isolated neutral Sr–Tl diatomic system, lowest electronic state found | scalar-relativistic r²SCAN | energy of the second-lowest electron configuration found relative to the lowest at r = 1.6 Å 0.17 eV | energy of the second-lowest electron configuration found relative to the lowest at r = 1.8 Å 0.42 eV | energy of the second-lowest electron configuration found relative to the lowest at r = 2 Å 0.68 eV | energy of the second-lowest electron configuration found relative to the lowest at r = 2.2 Å 0.97 eV | energy of the second-lowest electron configuration found relative to the lowest at r = 2.4 Å 0.84 eV | energy of the second-lowest electron configuration found relative to the lowest at r = 2.6 Å 0.47 eV
isolated neutral N–Se diatomic system, lowest electronic state found | scalar-relativistic r²SCAN | energy of the second-lowest electron configuration found relative to the lowest at r = 0.5 Å 0.62 eV | energy of the second-lowest electron configuration found relative to the lowest at r = 0.6 Å 0.38 eV | energy of the second-lowest electron configuration found relative to the lowest at r = 0.8 Å 0.84 eV
isolated neutral S–Ru diatomic system, lowest electronic state found | scalar-relativistic r²SCAN | energy of the second-lowest electron configuration found relative to the lowest at r = 1.3 Å 0.21 eV | energy of the second-lowest electron configuration found relative to the lowest at r = 1.4 Å 0.33 eV | energy of the second-lowest electron configuration found relative to the lowest at r = 1.5 Å 0.22 eV | energy of the second-lowest electron configuration found relative to the lowest at r = 1.6 Å 0.11 eV | energy of the second-lowest electron configuration found relative to the lowest at r = 1.8 Å 0.53 eV | energy of the second-lowest electron configuration found relative to the lowest at r = 2 Å 0.83 eV
isolated neutral Ni–Re diatomic system, lowest electronic state found | scalar-relativistic r²SCAN | energy of the second-lowest electron configuration found relative to the lowest at r = 0.9 Å 0.19 eV | energy of the second-lowest electron configuration found relative to the lowest at r = 1 Å 0.15 eV | energy of the second-lowest electron configuration found relative to the lowest at r = 1.1 Å 0.41 eV | energy of the second-lowest electron configuration found relative to the lowest at r = 1.2 Å 0.32 eV | energy of the second-lowest electron configuration found relative to the lowest at r = 1.3 Å 0.21 eV | energy of the second-lowest electron configuration found relative to the lowest at r = 1.4 Å 0.17 eV
isolated neutral S–Lu diatomic system, lowest electronic state found | scalar-relativistic r²SCAN | energy of the second-lowest electron configuration found relative to the lowest at r = 0.25 Å 0.33 eV | energy of the second-lowest electron configuration found relative to the lowest at r = 0.35 Å 0.33 eV | energy of the second-lowest electron configuration found relative to the lowest at r = 0.6 Å 0.44 eV | energy of the second-lowest electron configuration found relative to the lowest at r = 0.8 Å 0.57 eV | energy of the second-lowest electron configuration found relative to the lowest at r = 0.9 Å 0.77 eV | energy of the second-lowest electron configuration found relative to the lowest at r = 1 Å 0.96 eV
isolated neutral I–Ba diatomic system, lowest electronic state found | scalar-relativistic r²SCAN | energy of the second-lowest electron configuration found relative to the lowest at r = 1.3 Å 0.05 eV | energy of the second-lowest electron configuration found relative to the lowest at r = 1.4 Å 0.59 eV | energy of the second-lowest electron configuration found relative to the lowest at r = 1.6 Å 0.02 eV | energy of the second-lowest electron configuration found relative to the lowest at r = 1.8 Å 0.55 eV
an isolated pair of neutral Sc and Tl atoms, lowest electronic state found | scalar-relativistic r²SCAN | energy of the second-lowest electron configuration found relative to the lowest at r = 0.45 Å 0.75 eV | energy of the second-lowest electron configuration found relative to the lowest at r = 0.5 Å 0.90 eV | energy of the second-lowest electron configuration found relative to the lowest at r = 0.6 Å 0.04 eV | energy of the second-lowest electron configuration found relative to the lowest at r = 0.9 Å 0.21 eV | energy of the second-lowest electron configuration found relative to the lowest at r = 1 Å 0.09 eV | energy of the second-lowest electron configuration found relative to the lowest at r = 1.1 Å 0.01 eV
isolated neutral Fe–As diatomic system, lowest electronic state found | scalar-relativistic r²SCAN | energy of the second-lowest electron configuration found relative to the lowest at r = 1 Å 0.17 eV | energy of the second-lowest electron configuration found relative to the lowest at r = 1.1 Å 0.08 eV | energy of the second-lowest electron configuration found relative to the lowest at r = 1.2 Å 0.14 eV | energy of the second-lowest electron configuration found relative to the lowest at r = 1.3 Å 0.08 eV | energy of the second-lowest electron configuration found relative to the lowest at r = 1.4 Å 0.30 eV | energy of the second-lowest electron configuration found relative to the lowest at r = 1.5 Å 0.29 eV
an isolated pair of neutral K and Ca atoms, lowest electronic state found | scalar-relativistic r²SCAN | energy of the second-lowest electron configuration found relative to the lowest at r = 2.6 Å 0.45 eV | energy of the second-lowest electron configuration found relative to the lowest at r = 2.8 Å 0.32 eV | energy of the second-lowest electron configuration found relative to the lowest at r = 3 Å 0.13 eV | energy of the second-lowest electron configuration found relative to the lowest at r = 3.25 Å 0.10 eV | energy of the second-lowest electron configuration found relative to the lowest at r = 3.5 Å 0.28 eV | energy of the second-lowest electron configuration found relative to the lowest at r = 3.75 Å 0.43 eV
isolated neutral Kr–Xe diatomic system, lowest electronic state found | scalar-relativistic r²SCAN | energy of the second-lowest electron configuration found relative to the lowest at r = 1 Å 0.62 eV | energy of the second-lowest electron configuration found relative to the lowest at r = 1.1 Å 0.54 eV | energy of the second-lowest electron configuration found relative to the lowest at r = 1.2 Å 0.15 eV | energy of the second-lowest electron configuration found relative to the lowest at r = 1.3 Å 0.70 eV | energy of the second-lowest electron configuration found relative to the lowest at r = 1.4 Å 0.01 eV | energy of the second-lowest electron configuration found relative to the lowest at r = 1.5 Å 0.60 eV
isolated neutral Nb–Te diatomic system, lowest electronic state found | scalar-relativistic r²SCAN | energy of the second-lowest electron configuration found relative to the lowest at r = 1.5 Å 0.15 eV | energy of the second-lowest electron configuration found relative to the lowest at r = 1.6 Å 0.79 eV | energy of the second-lowest electron configuration found relative to the lowest at r = 1.8 Å 0.75 eV | energy of the second-lowest electron configuration found relative to the lowest at r = 2 Å 0.31 eV | energy of the second-lowest electron configuration found relative to the lowest at r = 2.2 Å 0.79 eV | energy of the second-lowest electron configuration found relative to the lowest at r = 2.4 Å 0.67 eV
an isolated pair of neutral Ca and Te atoms, lowest electronic state found | scalar-relativistic r²SCAN | energy of the second-lowest electron configuration found relative to the lowest at r = 0.3 Å 0.08 eV | energy of the second-lowest electron configuration found relative to the lowest at r = 0.35 Å 0.02 eV | energy of the second-lowest electron configuration found relative to the lowest at r = 0.4 Å 0.80 eV | energy of the second-lowest electron configuration found relative to the lowest at r = 0.5 Å 0.17 eV | energy of the second-lowest electron configuration found relative to the lowest at r = 0.8 Å 0.53 eV | energy of the second-lowest electron configuration found relative to the lowest at r = 0.9 Å 0.90 eV
isolated neutral Zr–Ag diatomic system, lowest electronic state found | scalar-relativistic r²SCAN | energy of the second-lowest electron configuration found relative to the lowest at r = 0.8 Å 0.45 eV | energy of the second-lowest electron configuration found relative to the lowest at r = 0.9 Å 0.58 eV | energy of the second-lowest electron configuration found relative to the lowest at r = 1 Å 0.85 eV | energy of the second-lowest electron configuration found relative to the lowest at r = 1.1 Å 0.57 eV | energy of the second-lowest electron configuration found relative to the lowest at r = 1.2 Å 0.19 eV | energy of the second-lowest electron configuration found relative to the lowest at r = 1.3 Å 0.02 eV
isolated neutral K–Se diatomic system, lowest electronic state found | scalar-relativistic r²SCAN | energy of the second-lowest electron configuration found relative to the lowest at r = 0.2 Å 0.74 eV | energy of the second-lowest electron configuration found relative to the lowest at r = 0.25 Å 0.53 eV | energy of the second-lowest electron configuration found relative to the lowest at r = 0.4 Å 0.90 eV | energy of the second-lowest electron configuration found relative to the lowest at r = 0.45 Å 0.02 eV | energy of the second-lowest electron configuration found relative to the lowest at r = 0.5 Å 0.22 eV | energy of the second-lowest electron configuration found relative to the lowest at r = 0.6 Å 0.01 eV
isolated neutral P–Mn diatomic system, lowest electronic state found | scalar-relativistic r²SCAN | energy of the second-lowest electron configuration found relative to the lowest at r = 1.3 Å 0.10 eV | energy of the second-lowest electron configuration found relative to the lowest at r = 1.4 Å 0.01 eV | energy of the second-lowest electron configuration found relative to the lowest at r = 1.5 Å 0.06 eV | energy of the second-lowest electron configuration found relative to the lowest at r = 1.6 Å 0.20 eV | energy of the second-lowest electron configuration found relative to the lowest at r = 1.8 Å 0.47 eV | energy of the second-lowest electron configuration found relative to the lowest at r = 2 Å 0.59 eV
isolated neutral Cl–Rb diatomic system, lowest electronic state found | scalar-relativistic r²SCAN | energy of the second-lowest electron configuration found relative to the lowest at r = 0.45 Å 0.77 eV | energy of the second-lowest electron configuration found relative to the lowest at r = 0.6 Å 0.52 eV | energy of the second-lowest electron configuration found relative to the lowest at r = 0.7 Å 0.01 eV | energy of the second-lowest electron configuration found relative to the lowest at r = 0.8 Å 0.76 eV | energy of the second-lowest electron configuration found relative to the lowest at r = 0.9 Å 0.62 eV | energy of the second-lowest electron configuration found relative to the lowest at r = 1 Å 0.09 eV
isolated neutral Sc–Co diatomic system, lowest electronic state found | scalar-relativistic r²SCAN | energy of the second-lowest electron configuration found relative to the lowest at r = 0.2 Å 0.73 eV | energy of the second-lowest electron configuration found relative to the lowest at r = 0.35 Å 0.69 eV | energy of the second-lowest electron configuration found relative to the lowest at r = 0.4 Å 0.27 eV | energy of the second-lowest electron configuration found relative to the lowest at r = 0.45 Å 0.30 eV | energy of the second-lowest electron configuration found relative to the lowest at r = 0.5 Å 0.14 eV | energy of the second-lowest electron configuration found relative to the lowest at r = 0.6 Å 0.74 eV
an isolated pair of neutral Ti atoms, lowest electronic state found | scalar-relativistic r²SCAN | energy of the second-lowest electron configuration found relative to the lowest at r = 1 Å 0.60 eV | energy of the second-lowest electron configuration found relative to the lowest at r = 1.1 Å 0.57 eV | energy of the second-lowest electron configuration found relative to the lowest at r = 1.2 Å 0.52 eV | energy of the second-lowest electron configuration found relative to the lowest at r = 1.3 Å 0.48 eV | energy of the second-lowest electron configuration found relative to the lowest at r = 1.4 Å 0.47 eV | energy of the second-lowest electron configuration found relative to the lowest at r = 1.5 Å 0.22 eV
an isolated pair of neutral Na and Zr atoms, lowest electronic state found | scalar-relativistic r²SCAN | energy of the second-lowest electron configuration found relative to the lowest at r = 0.5 Å 0.09 eV | energy of the second-lowest electron configuration found relative to the lowest at r = 0.7 Å 0.40 eV | energy of the second-lowest electron configuration found relative to the lowest at r = 0.8 Å 0.39 eV | energy of the second-lowest electron configuration found relative to the lowest at r = 0.9 Å 0.95 eV | energy of the second-lowest electron configuration found relative to the lowest at r = 1 Å 0.93 eV | energy of the second-lowest electron configuration found relative to the lowest at r = 1.1 Å 0.30 eV
isolated neutral Ne–V diatomic system, lowest electronic state found | scalar-relativistic r²SCAN | energy of the second-lowest electron configuration found relative to the lowest at r = 1.1 Å 0.27 eV | energy of the second-lowest electron configuration found relative to the lowest at r = 1.2 Å 0.17 eV | energy of the second-lowest electron configuration found relative to the lowest at r = 1.3 Å 0.04 eV | energy of the second-lowest electron configuration found relative to the lowest at r = 1.4 Å 0.27 eV | energy of the second-lowest electron configuration found relative to the lowest at r = 1.5 Å 0.30 eV | energy of the second-lowest electron configuration found relative to the lowest at r = 1.6 Å 0.36 eV
isolated neutral Sb–La diatomic system, lowest electronic state found | scalar-relativistic r²SCAN | energy of the second-lowest electron configuration found relative to the lowest at r = 0.35 Å 0.21 eV | energy of the second-lowest electron configuration found relative to the lowest at r = 0.6 Å 0.04 eV | energy of the second-lowest electron configuration found relative to the lowest at r = 0.7 Å 0.04 eV | energy of the second-lowest electron configuration found relative to the lowest at r = 0.8 Å 0.02 eV | energy of the second-lowest electron configuration found relative to the lowest at r = 0.9 Å 0.42 eV | energy of the second-lowest electron configuration found relative to the lowest at r = 1 Å 0.44 eV
isolated neutral Si–In diatomic system, lowest electronic state found | scalar-relativistic r²SCAN | energy of the second-lowest electron configuration found relative to the lowest at r = 0.3 Å 0.81 eV | energy of the second-lowest electron configuration found relative to the lowest at r = 0.45 Å 0.36 eV | energy of the second-lowest electron configuration found relative to the lowest at r = 0.5 Å 0.54 eV | energy of the second-lowest electron configuration found relative to the lowest at r = 0.6 Å 0.71 eV | energy of the second-lowest electron configuration found relative to the lowest at r = 0.9 Å 0.25 eV | energy of the second-lowest electron configuration found relative to the lowest at r = 1 Å 0.33 eV
an isolated pair of neutral As and Br atoms, lowest electronic state found | scalar-relativistic r²SCAN | energy of the second-lowest electron configuration found relative to the lowest at r = 0.25 Å 0.04 eV | energy of the second-lowest electron configuration found relative to the lowest at r = 0.5 Å 0.11 eV | energy of the second-lowest electron configuration found relative to the lowest at r = 0.6 Å 0.66 eV
isolated neutral Be–Xe diatomic system, lowest electronic state found | scalar-relativistic r²SCAN | energy of the second-lowest electron configuration found relative to the lowest at r = 1.2 Å 0.02 eV | energy of the second-lowest electron configuration found relative to the lowest at r = 1.3 Å 0.05 eV | energy of the second-lowest electron configuration found relative to the lowest at r = 1.4 Å 0.03 eV | energy of the second-lowest electron configuration found relative to the lowest at r = 1.5 Å 0.01 eV | energy of the second-lowest electron configuration found relative to the lowest at r = 1.8 Å 0.09 eV | energy of the second-lowest electron configuration found relative to the lowest at r = 2 Å 0.34 eV